Within PBEsol+D3, N2S3O in Cc (P = 8 GPa) (remark: without LO-TO splitting) is found to have a highest zone-center phonon of 1025 cm-1.
Ca2MgSe3 in P-3m1 (with the lattice vectors of Ca2MgS3) was studied in PBEsol (remark: without LO-TO splitting), where its highest zone-center phonon equals 325 cm-1.